Simulation summary

| Formula | Symmetry | System | Theory | Remark | Result |
|---|---|---|---|---|---|
| fluorite-type PtSn<sub>2</sub> | Fm-3m, no. 225 | neutral Pt-site vacancy (V<sub>Pt</sub>), Pt-rich | r2SCAN | - | unrelaxed defect formation energy 2.25 eV; ΔM<sub>tot</sub> 0.0 μB |
| baddeleyite-type HfO<sub>2</sub> | - | Al–N defect pair (Al<sub>Hf</sub>–N<sub>O</sub>) | HSE06 | Al_Hf–N_O(+4) has rearranged away from the named sites | association energy for Al<sub>Hf</sub> (q = 0) + N<sub>O</sub> (q = +4) → (Al<sub>Hf</sub>–N<sub>O</sub>) (q = +4) (> 0 is attractive) 3.24 eV |
| (100)-oriented MgGe<sub>2</sub>O<sub>5</sub> surface | C2/c, no. 15 | top layer O, then O and MgGe<sub>2</sub>O, from the bulk band edges | HSE06 | - | E<sub>vac</sub> − E<sub>VBM</sub> 8.4 eV |
| La<sub>2</sub>O<sub>2</sub>Te | I4/mmm, no. 139 | O interstitial (O<sub>i</sub>) | HSE06 | further charges may be stable | (0/-2) thermodynamic transition level above the valence band edge 1.30 eV; (0/-2) thermodynamic transition level below the conduction band edge 1.48 eV |
| BiRhS | P213 | (210) surface, ending in Rh over Bi2S2, from the bulk band edges | HSE06 | - | CBM depth below vacuum 4.1 eV |
| (01-12)-oriented Ba<sub>3</sub>NiTa<sub>2</sub>O<sub>9</sub> surface | P-3m1, no. 164 | top layer a half-occupied layer of O, then Ba | r²SCAN+U | - | atom-projected moment m of the Ni atoms closest to the surface 1.69 μB |
| (101)-oriented MoP surface | I4<sub>1</sub>md, no. 109 | top layer a half-occupied layer of P, then Mo | r2SCAN | - | electron work function 4.8 eV |
| (01-12)-oriented La<sub>2</sub>Rh<sub>3</sub>Ir surface | R-3m, no. 166 | top layer a half-occupied layer of Rh, then La | r2SCAN | - | γ<sub>surf</sub> 1.7 J/m^2 |